Calculated properties

trigonal BaY$_2$S$_3$ (P-3m1)
functional: optPBE-vdW
density of electronic states g(E) within roughly 0.2 eV on either side of the Fermi level: 0.396 states/eV per atom

hexagonal Ti$_2$TaZn$_6$(10-10) surface (P6/mmm), slab thickness = 18.9 Å
functional: DFT-PBEsol
density of electronic states g(E) within roughly 0.2 eV on either side of the Fermi level: 0.903 states/eV per atom

cubic ZrPtZn$_2$(110) surface (F-43m), slab thickness = 4.5 Å
functional: DFT-PBEsol
density of electronic states g(E) within roughly 0.2 eV on either side of the Fermi level: 0.922 states/eV per atom

Zr6GaBi2 (P-62m)
functional: optPBE-vdW
density of electronic states g(E) within roughly 0.2 eV on either side of the Fermi level: 0.384 states/eV per atom

CaMgPd, (100) thin film, with a thickness of about 14 Å
functional: DFT-PBEsol
density of electronic states g(E) within roughly 0.2 eV on either side of the Fermi level: 0.409 states/eV per atom

orthorhombic Ti$_3$CN$_2$(110) surface (Cmcm), slab thickness = 8.0 Å
functional: N12
density of electronic states g(E) within roughly 0.2 eV on either side of the Fermi level: 0.311 states/eV per atom

orthorhombic AuAg$_4$Al(100) surface (Cmmm), slab thickness = 7.8 Å
functional: WC
density of electronic states g(E) within roughly 0.2 eV on either side of the Fermi level: 0.368 states/eV per atom

tetragonal ZnAl(100) surface (P4/nmm), slab thickness = 4.2 Å
functional: DFT-HSE06
density of electronic states g(E) within roughly 0.2 eV on either side of the Fermi level: 0.404 states/eV per atom

TiRh5Ga4 (P4/mmm), (110) surface, 8.3 Å film
functional: HISS
density of electronic states g(E) within roughly 0.2 eV on either side of the Fermi level: 0.299 states/eV per atom

Cu$_3$Sn, (111) thin film, approximately 9 Å thick, with In on the outermost Sn sites
functional: DFT-PBEsol
density of electronic states g(E) within roughly 0.2 eV on either side of the Fermi level: 0.384 states/eV per atom

hexagonal V$_4$AuAlC$_2$(11-20) surface (P-6m2), slab thickness = 7.2 Å
functional: r²SCAN+SOC
density of electronic states g(E) within roughly 0.2 eV on either side of the Fermi level: 0.749 states/eV per atom

rhombohedral BaMg$_2$Ag$_2$Ga$_2$(10-11) surface (R-3m), slab thickness = 11.6 Å
functional: DFT-r2SCAN
remark: doubtful
density of electronic states g(E) within roughly 0.2 eV on either side of the Fermi level: 0.411 states/eV per atom

trigonal Ba$_6$PtNi(10-10) surface (P-31c), slab thickness = 13.2 Å
functional: N12
density of electronic states g(E) within roughly 0.2 eV on either side of the Fermi level: 0.832 states/eV per atom

trigonal Mg$_2$HfPt$_3$(10-10) surface (P-3m1), slab thickness = 7.9 Å
functional: DFT-PBEsol
density of electronic states g(E) within roughly 0.2 eV on either side of the Fermi level: 0.485 states/eV per atom

monoclinic CoTe$_2$(100) surface (C2/m), slab thickness = 9.6 Å
functional: MS-PBEl
density of electronic states g(E) within roughly 0.2 eV on either side of the Fermi level: 0.609 states/eV per atom

orthorhombic In$_2$Te(100) surface (Cmcm), slab thickness = 6.5 Å
functional: SCAN+rVV10
density of electronic states g(E) within roughly 0.2 eV on either side of the Fermi level: 0.337 states/eV per atom

InSe, (001) film, about 9 Å thick
functional: DFT-PBEsol
density of electronic states g(E) within roughly 0.2 eV on either side of the Fermi level: 0.382 states/eV per atom

Fe2Ni5 (R-3m)
functional: DFT-r2SCAN
density of electronic states g(E) within roughly 0.2 eV on either side of the Fermi level: 1.012 states/eV per atom
spin polarization around the Fermi energy: -72.43 %
largest local spin magnetic moment μ$_{spin}$: 2.875 μB

Pt$_3$Zn$_2$, (0001) thin film, film thickness ~11 Å, {111}-oriented with respect to the parent cubic axes, Rh in place of the outermost Pt
functional: DFT-HSE06
density of electronic states g(E) within roughly 0.2 eV on either side of the Fermi level: 0.373 states/eV per atom

tetragonal Mg$_3$Zr$_4$(101) surface (I4/mmm), slab thickness = 9.1 Å
functional: DFT-r2SCAN
density of electronic states g(E) within roughly 0.2 eV on either side of the Fermi level: 1.025 states/eV per atom

orthorhombic Ru$_4$Ni(010) surface (Immm), slab thickness = 7.4 Å
functional: optB86b-vdW
density of electronic states g(E) within roughly 0.2 eV on either side of the Fermi level: 1.407 states/eV per atom

trigonal CoNi$_4$Cu$_3$(11-20) surface (P3m1), slab thickness = 3.7 Å
functional: DFT-HSE06
density of electronic states g(E) within roughly 0.2 eV on either side of the Fermi level: 0.186 states/eV per atom
spin polarization around the Fermi energy: -11.83 %
largest local spin magnetic moment μ$_{spin}$: 2.244 μB

hexagonal InSn(11-20) surface (P-6m2), slab thickness = 9.7 Å
functional: optPBE-vdW
remark: doubtful
density of electronic states g(E) within roughly 0.2 eV on either side of the Fermi level: 0.615 states/eV per atom

LaAu2ZnGa (I-4m2), (100) surface, 4.3 Å film
functional: DFT-r2SCAN
density of electronic states g(E) within roughly 0.2 eV on either side of the Fermi level: 1.168 states/eV per atom